Calculated properties

| formula | case | functional | remark | result |
|---|---|---|---|---|
| O vacancy with added S near the amorphous SiO₂/amorphous InGaZnO₄ interface | in the amorphous InGaZnO₄, 6.4 Å away from interface 1 | HSE06 | one site in one model; this method missed its lab check | isotropic 17O hyperfine splitting constant of the atom bearing the most spin density, in the +1 charge state -99.3 MHz |
| interstitial O near the interface of amorphous Al2O3 on amorphous InGa3Zn2O8 | 0.2 Å into the amorphous InGa3Zn2O8 from interface 1, bonded to 1 O at charge +2, bonded to 2 Ga + 2 Zn at charge -2 | HSE06 | one site in one model; this method missed its lab check | isotropic 17O hyperfine splitting constant of the atom bearing the most spin density, in the +1 charge state -45.8 MHz |
| gallium on the hafnium site near the interface of a-HfO₂ on a-In₃GaZn₂O₈ | distance to interface 2 = 0.7 Å, in a-HfO₂, O coordination number 8 | HSE06 | one site in one model; this method missed its lab check | isotropic 17O hyperfine splitting constant of the atom bearing the most spin density, in the 0 charge state -50.3 MHz |
| Ga on Hf's site near the interface of amorphous HfO2 on amorphous InGaZnO4 | 5.9 Å into the amorphous HfO2 from interface 2, at a site bonded to 7 O | HSE06 | one site in one model; this method missed its lab check | isotropic 17O hyperfine splitting constant of the atom bearing the most spin density, in the 0 charge state -70.3 MHz |